GGA-PBE run on TiW [Cmmm, No. 65], (0 1 0) facet, 13.7 Å thick film finished: mean distance to the nearest neighbour = 2.712 Å, distance between the film's outermost nuclei = 11.53 Å, shortest distance between two atoms = 2.647 Å
GGA-PBEsol run on NiGe, (001) film, about 9 Å thick, with Al for the outermost Ge finished: mean distance to the nearest neighbour = 2.320 Å, height between the outermost atoms = 7.059 Å, distance from a replaced site to the nearest atom of the rest of the film = 2.313 Å
PBE+D3(BJ) run on ZrNBr [R-3m], sheet, 2 layers finished: mean distance to the nearest neighbour = 2.391 Å, height between the outermost atoms = 16.32 Å, mean spacing of the layers = 9.755 Å
GGA-PBEsol run on BCa3N3 [P4/mmm, No. 123], (1 1 0) facet, 5.0 Å thick film finished: mean distance to the nearest neighbour = 1.869 Å, distance between the film's outermost nuclei = 2.468 Å, shortest distance between two atoms = 1.360 Å
r2SCAN meta-GGA run on Cs2I6Pd [I4/mmm, No. 139], (1 0 0) facet, 13.8 Å thick film finished: mean distance to the nearest neighbour = 2.978 Å, distance between the film's outermost nuclei = 12.77 Å, shortest distance between two atoms = 2.655 Å
GGA-PBEsol run on InTe [C2/m], (110) surface, 16.6 Å film finished: mean distance to the nearest neighbour = 2.896 Å, distance between the film's outermost nuclei = 15.92 Å, shortest distance between two atoms = 2.884 Å
GGA-PBE run on ordered W0.5Mo0.5C [P-3m1, No. 164], (10-10) facet, 10.1 Å thick film finished: mean distance to the nearest neighbour = 2.154 Å, distance between the film's outermost nuclei = 8.761 Å, shortest distance between two atoms = 2.098 Å
GGA-PBEsol run on BiLi2NbO6 [R-3, No. 148], (11-20) facet, 10.4 Å thick film finished: mean distance to the nearest neighbour = 1.945 Å, distance between the film's outermost nuclei = 9.713 Å, shortest distance between two atoms = 1.767 Å
GGA-PBE run on N2TaZr [P-6m2, No. 187], (11-20) facet, 6.1 Å thick film finished: mean distance to the nearest neighbour = 2.096 Å, distance between the film's outermost nuclei = 4.607 Å, shortest distance between two atoms = 1.999 Å
GGA-PBEsol run on O5Sn2Zn [Cmcm, No. 63], (0 0 1) facet, 15.4 Å thick film finished: mean distance to the nearest neighbour = 2.000 Å, distance between the film's outermost nuclei = 13.79 Å, shortest distance between two atoms = 1.891 Å
GGA-PBE run on B20 chromium monosilicide, (0 0 1) facet, 9.2 Å thick film (remark: doubtful) finished: mean distance to the nearest neighbour = 2.366 Å, distance between the film's outermost nuclei = 7.757 Å, shortest distance between two atoms = 2.326 Å
PBE+D3(BJ) run on Se4SnTi [P2/m, No. 10], two-dimensional crystal, 1L finished: mean distance to the nearest neighbour = 2.600 Å, height between the outermost atoms = 3.180 Å, lattice constant a = 3.598 Å, lattice constant b = 6.559 Å